DFT results

DFT-r2SCAN run on Li3Mn8Ga5 intermetallic (space group #221) finished: crystallographic density Dx = 5.79 g/cm³, E_hull (compound itself excluded from the hull) = 64 meV atom⁻¹, cohesive energy (E_coh) = 2.97 eV/atom, density of states at the Fermi level = 0.28 per eV per atom